{"formula": "B2CoFeLa", "sg": "I-4m2, #119", "case": "Co_B (q = 0), 25-atom cell", "xc": "r2SCAN+rVV10", "remark": "doubtful: the average over energy may be far from the value at the Fermi level itself, and can even change the other way", "electronic density of states near the Fermi level (within about 0.4 eV) [states/eV per atom]": 0.769}
{"formula": "Al6IrSi2", "sg": "P31m, #157", "case": "Ru_Ir, 1 in 6", "xc": "PBEsol", "remark": "doubtful", "electronic density of states near the Fermi level (within about 0.4 eV) [states/eV per atom]": 0.270}